Nb3Ta intermetallic (Fm-3m)
functional: PBEsol
cell volume per atom: 17.6 Å^3/atom